Simulation summary

Crystal & Symmetry & Theory & Result \\
\hline
CuBe4CoO6 & R-3m & r2SCAN+U & G-modulus 119 GPa; Young's modulus 302 GPa \\
PbCoSiO4 & P21 & r2SCAN+U & ρ$_{calc}$ 5.96 g cm⁻³ \\
CaAl2O4 & R3 & an optimally tuned hybrid & calculated E$_{gap}$ 6.62 eV \\
trigonal Cu$_{9}$Zn$_{7}$Ga$_{2}$ & P$\bar{3}$1m, trigonal & r2SCAN & ρ$_{calc}$ 8.59 g cm⁻³; formation energy with respect to competing phases 16 meV/atom; crystal binding energy relative to isolated atoms 2.94 eV/atom; Fermi-level density of states 0.23 per eV per atom \\